Computed values

## diamond (C), substitutional Cr impurity, charge -1, spin 1/2, about D2d symmetry, nucleus: C with 4 C at 1.50 to 1.56 Å, 2.56 Å from the atom with the most spin, mean of 4 alike
DD-PBE0 on HSE06 geometries results
isotropic ¹³C hyperfine coupling a: 31.4 MHz
axial ¹³C hyperfine coupling b (A∥ = a + 2b): 2.07 MHz
net spin on the atom (in its Voronoi cell): 0.015 electrons

## 4H-SiC, Rh incorporated on the Si sublattice, 4H polytype, charge -1, spin 1, on the hexagonal site of Si, about Cs symmetry, nucleus: C with 3 Si at 1.83 Å and 1 Rh at 2.08 Å, 2.08 Å from the atom with the most spin
HSE06 results
remark: the ground state is unsure
isotropic ¹³C hyperfine coupling a: 18.8 MHz
axial ¹³C hyperfine coupling b (A∥ = a + 2b): 6.67 MHz
net spin on the atom (in its Voronoi cell): 0.173 electrons
net s spin on the atom (in its PAW sphere): 0.007 electrons
net p spin on the atom (in its PAW sphere): 0.074 electrons